Simulation summary

Within r²SCAN+SOC, ZrNbC [R3m] (on the lattice of TiNbC) is found to have a density of states N(E) averaged over approximately E_F ± 0.2 eV of 0.585 states/eV per atom and an average Fermi velocity of 4.286 10⁵ m/s.
β-MgPd3 [Pm-3m] was studied in AM05, where its density of states N(E) averaged over approximately E_F ± 0.2 eV equals 1.002 states/eV per atom.
Within r2SCAN, NiCuAl2 [P4/mmm] is found to have a density of states N(E) averaged over approximately E_F ± 0.2 eV of 0.213 states/eV per atom and an average Fermi velocity of 9.642 10⁵ m/s.
zinc-blende Sn0.5Ge0.5 was studied in LDA (remark: doubtful), where its density of states N(E) averaged over approximately E_F ± 0.2 eV equals 0.020 states/eV per atom.
HfMoC [P3m1] was studied in PBEsol, where its density of states N(E) averaged over approximately E_F ± 0.2 eV equals 0.676 states/eV per atom, its average Fermi velocity equals 2.193 10⁵ m/s, its Drude ħω_p (rms average over x, y and z) equals 2.452 eV, its unscreened plasma energy in the basal plane equals 2.555 eV, its c-axis unscreened plasma energy equals 2.231 eV and its directionally averaged resistivity–mean free path product equals 18.55 10⁻¹⁶ Ω m².
Within PBEsol, B1 NbC (-1.6% biaxial strain in the (001) plane) is found to have a density of states N(E) averaged over approximately E_F ± 0.2 eV of 0.350 states/eV per atom, an average Fermi velocity of 8.333 10⁵ m/s, a Drude ħω_p (rms average over x, y and z) of 7.716 eV, an unscreened plasma energy in the basal plane of 7.767 eV, a c-axis unscreened plasma energy of 7.614 eV and a directionally averaged resistivity–mean free path product of 6.977 10⁻¹⁶ Ω m².
Within r2SCAN, VNb2CN2 [I4/mmm] (on the lattice of ZrNb2CN2) is found to have a density of states N(E) averaged over approximately E_F ± 0.2 eV of 0.559 states/eV per atom, a Drude ħω_p (rms average over x, y and z) of 6.438 eV, an unscreened plasma energy in the basal plane of 7.781 eV, a c-axis unscreened plasma energy of 1.801 eV, a directionally averaged resistivity–mean free path product of 7.113 10⁻¹⁶ Ω m² and a product of resistivity and electron mean free path in the ab plane of 4.880 10⁻¹⁶ Ω m².
Within PBEsol, fluorite-type CoSi2 [Fm-3m] is found to have a density of states N(E) averaged over approximately E_F ± 0.2 eV of 0.339 states/eV per atom, an average Fermi velocity of 7.517 10⁵ m/s, a Drude ħω_p (rms average over x, y and z) of 6.447 eV and a directionally averaged resistivity–mean free path product of 9.221 10⁻¹⁶ Ω m². Measurements on CoSi2 (Fm-3m) find a plasma energy of 5.8 eV (optical).
Within PBE, LaGa2 [P6/mmm] (on the lattice of YGa2) is found to have a density of states N(E) averaged over approximately E_F ± 0.2 eV of 0.625 states/eV per atom and an average Fermi velocity of 4.196 10⁵ m/s.
MgSc [Pm-3m] (on the lattice of MgAg) was studied in PBE, where its density of states N(E) averaged over approximately E_F ± 0.2 eV equals 1.120 states/eV per atom and its average Fermi velocity equals 3.051 10⁵ m/s.
Within LDA, gamma TiAl is found to have a density of states N(E) averaged over approximately E_F ± 0.2 eV of 0.910 states/eV per atom, an average Fermi velocity of 3.670 10⁵ m/s, a Drude ħω_p (rms average over x, y and z) of 5.022 eV, an unscreened plasma energy in the basal plane of 5.214 eV, a c-axis unscreened plasma energy of 4.615 eV and a directionally averaged resistivity–mean free path product of 8.351 10⁻¹⁶ Ω m².
Within r²SCAN+rVV10, NiSb [P6_3/mmc] (on the lattice of NiAs) is found to have a density of states N(E) averaged over approximately E_F ± 0.2 eV of 0.262 states/eV per atom and a largest local magnetic moment (spin contribution) of 0.000 μ_B.
Ti2In [I4/mmm] was studied in LDA, where its density of states N(E) averaged over approximately E_F ± 0.2 eV equals 1.138 states/eV per atom and its average Fermi velocity equals 2.642 10⁵ m/s.
Within LDA, HfTaC2 [P-3m1] is found to have a density of states N(E) averaged over approximately E_F ± 0.2 eV of 0.291 states/eV per atom and an average Fermi velocity of 6.043 10⁵ m/s.
Pt2In3 [P-3m1] was studied in PBE, where its density of states N(E) averaged over approximately E_F ± 0.2 eV equals 0.224 states/eV per atom.
Within r2SCAN, Hf2Pd [I4/mmm] (+1% biaxial strain in the (001) plane, other dimensions held) is found to have a density of states N(E) averaged over approximately E_F ± 0.2 eV of 0.597 states/eV per atom, an average Fermi velocity of 4.894 10⁵ m/s, a Drude ħω_p (rms average over x, y and z) of 4.702 eV, an unscreened plasma energy in the basal plane of 4.790 eV, a c-axis unscreened plasma energy of 4.523 eV and a directionally averaged resistivity–mean free path product of 12.31 10⁻¹⁶ Ω m².
Within PBE, kotulskite (PdTe) [P6_3/mmc] (-0.75% biaxial strain in the (0001) plane) is found to have a density of states N(E) averaged over approximately E_F ± 0.2 eV of 0.486 states/eV per atom and an average Fermi velocity of 5.976 10⁵ m/s.
BeTaSi [P63/mmc] (on the lattice of BeHfSi) was studied in LDA, where its density of states N(E) averaged over approximately E_F ± 0.2 eV equals 0.347 states/eV per atom.
Within PBEsol, Nb2TaRu3 [P4/mmm] is found to have a density of states N(E) averaged over approximately E_F ± 0.2 eV of 0.990 states/eV per atom, a VRH shear modulus G of 67.34 GPa, an E_VRH of 185.6 GPa, a single-crystal elastic constant C11 of 367.0 GPa, a single-crystal elastic constant C12 of 192.3 GPa and a single-crystal elastic constant C13 of 211.1 GPa.
RhRu3 [P-6m2] was studied in LDA, where its density of states N(E) averaged over approximately E_F ± 0.2 eV equals 0.812 states/eV per atom and its average Fermi velocity equals 5.673 10⁵ m/s.
LiIrAl2 [Fm-3m] (on the lattice of LiIrGa2) was studied in BLYP, where its density of states N(E) averaged over approximately E_F ± 0.2 eV equals 0.412 states/eV per atom and its average Fermi velocity equals 7.600 10⁵ m/s.
Within PBE, B20 PtGa is found to have a density of states N(E) averaged over approximately E_F ± 0.2 eV of 0.207 states/eV per atom.
Within r2SCAN, B2 RuAl [Pm-3m] is found to have a density of states N(E) averaged over approximately E_F ± 0.2 eV of 0.758 states/eV per atom, an average Fermi velocity of 5.805 10⁵ m/s, a Drude ħω_p (rms average over x, y and z) of 7.984 eV and a directionally averaged resistivity–mean free path product of 5.621 10⁻¹⁶ Ω m².
Within PBE, BP [P6_3/mmc] is found to have a density of states N(E) averaged over approximately E_F ± 0.2 eV of 0.269 states/eV per atom and an average Fermi velocity of 10.53 10⁵ m/s.
fcc Cu (-0.75% biaxial strain in the (001) plane) was studied in r2SCAN, where its density of states N(E) averaged over approximately E_F ± 0.2 eV equals 0.284 states/eV per atom, its average Fermi velocity equals 11.42 10⁵ m/s, its Drude ħω_p (rms average over x, y and z) equals 9.319 eV, its unscreened plasma energy in the basal plane equals 9.317 eV, its c-axis unscreened plasma energy equals 9.322 eV and its directionally averaged resistivity–mean free path product equals 6.525 10⁻¹⁶ Ω m². Experimentally, unstrained Cu (Fm-3m) has a plasma energy of 9 eV (approximate, Drude plasma energy), a plasma energy of 8.4 eV (300 K, infrared Drude fit) and a plasma energy of 9.3 eV (optical constants).
Within r2SCAN, full-Heusler LiPd2Ge (-2% uniaxial strain along [001]) is found to have a density of states N(E) averaged over approximately E_F ± 0.2 eV of 0.422 states/eV per atom, an average Fermi velocity of 7.494 10⁵ m/s, a Drude ħω_p (rms average over x, y and z) of 7.273 eV, an unscreened plasma energy in the basal plane of 7.496 eV, a c-axis unscreened plasma energy of 6.804 eV and a directionally averaged resistivity–mean free path product of 7.840 10⁻¹⁶ Ω m².
Mo2CAl [P-6m2] (on the lattice of Mo2CSi) was studied in PBEsol, where its density of states N(E) averaged over approximately E_F ± 0.2 eV equals 0.526 states/eV per atom, its average Fermi velocity equals 3.785 10⁵ m/s, its Drude ħω_p (rms average over x, y and z) equals 4.496 eV, its unscreened plasma energy in the basal plane equals 5.136 eV, its c-axis unscreened plasma energy equals 2.809 eV and its directionally averaged resistivity–mean free path product equals 10.59 10⁻¹⁶ Ω m².
Within r2SCAN, WSiC2 [P6_3mc] is found to have a density of states N(E) averaged over approximately E_F ± 0.2 eV of 0.325 states/eV per atom.
Within AM05, MoRu2Al [Fm-3m] is found to have a density of states N(E) averaged over approximately E_F ± 0.2 eV of 1.117 states/eV per atom and an average Fermi velocity of 2.338 10⁵ m/s.
δ-WC was studied in r2SCAN, where its density of states N(E) averaged over approximately E_F ± 0.2 eV equals 0.130 states/eV per atom, its Drude ħω_p (rms average over x, y and z) equals 3.132 eV, its unscreened plasma energy in the basal plane equals 3.160 eV, its c-axis unscreened plasma energy equals 3.077 eV, its directionally averaged resistivity–mean free path product equals 28.04 10⁻¹⁶ Ω m² and its product of resistivity and electron mean free path in the ab plane equals 26.54 10⁻¹⁶ Ω m².
W2N [I41/amd] was studied in WC, where its density of states N(E) averaged over approximately E_F ± 0.2 eV equals 0.572 states/eV per atom.
Within PBE, Nb2AlC MAX phase (on the lattice of Nb2GaC) is found to have a density of states N(E) averaged over approximately E_F ± 0.2 eV of 0.399 states/eV per atom.